Simulation summary

HSE gives the (100) facet of YCo₂Si₂ (space group I4/mmm) (9.6 Å thin film) a density of states within about 0.2 eV of the Fermi level of 0.354 states/eV per atom. GGA-PBEsol predicts that a (110) surface slab of Ta₂W (approx. thickness: 9 Å, orientation: {611} (parent cubic basis), substitution: Nb for outermost W) has a density of states within about 0.2 eV of the Fermi level of 1.006 states/eV per atom.